DFT results

DFT-r2SCAN gives Mg2ZnHgTe4 [Pmm2] an average volume per atom of 32.8 Å³ per atom. GW (G0W0 from PBE) gives zinc-blende magnesium sulfide a calculated lowest direct band-gap energy E_dir of 5.088 eV.